Simulation summary

Within transition-state theory on HSE06-D3(BJ)//r2SCAN+rVV10 with a ωB97M-V cluster correction, the reaction SiH3CH3(g) → SiH2CH3* + H* (dissociative adsorption) at the two atoms of one dimer (bare Si and bare Si) on otherwise H-covered Si(001) with a (2×1) reconstruction (2.36 nm² surface cell) (remark: r2SCAN+rVV10 missed its lab check on barriers) is found to have a log k (base 10, s⁻¹) referenced to the adsorbed state, T = 800 °C of 10.4 and a log k (base 10, s⁻¹) referenced to the adsorbed state, T = 1000 °C of 10.6.
The reaction Si-H* + ZnEt2 → Si-ZnEt* + C2H6 (ligand exchange on a hydrogen-ended surface) on Si0.5Ge0.5(100)-(2×1), with one H on each dimer atom (1.22 nm² cell) was studied in transition-state theory on ωB97M-V//r2SCAN+rVV10 with a CCSD(T) cluster correction (remark: not checked against measurements; one random arrangement of the alloy), where its log k (base 10, s⁻¹) referenced to the adsorbed state, T = 100 °C equals -8.2, its log k (base 10, s⁻¹) referenced to the adsorbed state, T = 200 °C equals -3.7, its log k (base 10, s⁻¹) referenced to the adsorbed state, T = 300 °C equals -0.8 and its log k (base 10, s⁻¹) referenced to the adsorbed state, T = 400 °C equals 1.2.
The etch step (*O)SiF3 + HCl(g) + H2O(g) → *OH + H2O(g) + SiClF3(g) (HCl breaking the last Si-O back bond, with H2O as the proton's relay; once the site has reacted with 1 HF) on α-quartz SiO2(0001) surface with 9.7 geminal OH groups per nm² (1.44 nm² surface cell) was studied in transition-state theory on r2SCAN+rVV10 (remark: this method missed its lab check on barriers; a proton is already shared or passed in the adsorbed state; the products lie above the transition state), where its decadic logarithm of the barrier-crossing rate constant in s⁻¹ from the adsorbed state at 25 °C equals -11.6, its decadic logarithm of the barrier-crossing rate constant in s⁻¹ from the adsorbed state at 250 °C equals -1.8 and its decadic logarithm of the barrier-crossing rate constant in s⁻¹ from the adsorbed state at 600 °C equals 3.4.